{"formula": "Zr2NbGa2", "sg": "P4/mbm, no. 127", "xc": "r²SCAN", "incompressibility [GPa]": 127}